Calculated properties

Task: estimate the r2SCAN on r2SCAN+rVV10 geometries result for Mg in place of Al paired with Hf in place of Al at the 180° domain wall on (11-20) in wurtzite AlN (the armchair inversion boundary, charge 0, defect at (0.333, 0.667, 0) and (-0.667, -0.333, 0) of the non-polar parent's cell, one defect per 107 Å² of wall, wall moving held flat) (remark: not checked against measurements).
Answer: highest overall climb for the wall to pass the defect (easier direction) 2.131 eV, highest overall climb for the wall to pass the defect (harder direction) 2.131 eV and barrier for the same area of wall without the defect 2.048 eV